First-principles data

Zr4GaN2S [P-6m2], Bi substituting for Zr (site 2 of 2), 1 in 16 by r²SCAN -> density of states within about 0.4 eV of the Fermi level 0.369 states/eV per atom
Sc2RuZn4 [P4/nmm] by r2SCAN+SOC -> density of states within about 0.4 eV of the Fermi level 0.246 states/eV per atom
Ti2GaC MAX phase [P63/mmc] by AM05 -> density of states within about 0.4 eV of the Fermi level 0.392 states/eV per atom
BaPdCuSi [R3m], Ag_Cu defect, Ag doping level: 25% by LDA -> density of states within about 0.4 eV of the Fermi level 0.488 states/eV per atom
WC-type NbN [P-6m2] by BEEF-vdW -> density of states within about 0.4 eV of the Fermi level 0.155 states/eV per atom
BaPd2Al3 [P6/mmm] by r2SCAN+rVV10 -> density of states within about 0.4 eV of the Fermi level 0.591 states/eV per atom
Y8Ge3TeSe4 [R-3m], B_i[0] defect, 32-atom supercell by PBEsol -> density of states within about 0.4 eV of the Fermi level 0.306 states/eV per atom
Sc3IrO [Cmcm] by HSE06 -> density of states within about 0.4 eV of the Fermi level 0.527 states/eV per atom